Simulation summary

MACE-MPA-0 (machine-learned potential) predicts that the potassium titanium hafnium oxide KTiHf₂O₆ in Fm-3m has a bulk elastic modulus of 160 GPa.